1. Ba2HgAsSb [P2_1/m, no. 11]: r2SCAN meta-GGA lattice constant a 8.123 Å, lattice constant b 4.765 Å, lattice constant c 10.01 Å, density 6.008 g/cm³, mean distance to the nearest neighbour 2.872 Å, β of the conventional cell 106.5 °
2. M-yttrium orthotantalate [C2/c, no. 15], La_Y defect, La doping level: 25%: HSE06 hybrid DFT lattice constant a 7.037 Å, lattice constant b 11.08 Å, lattice constant c 5.076 Å, mean distance from the doped site to its 8 nearest neighbours 2.459 Å, change in volume per atom 3.146 %
3. Mo2AlC [R3m, no. 160]: r2SCAN meta-GGA lattice constant a 3.007 Å, lattice constant c 20.27 Å
4. Ta2TiPt2Se10 [Cm, no. 8]: r²SCAN+D3(BJ) lattice constant a 21.93 Å, lattice constant b 3.584 Å, lattice constant c 8.656 Å, density 8.000 g/cm³, mean distance to the nearest neighbour 2.517 Å, β of the conventional cell 104.1 °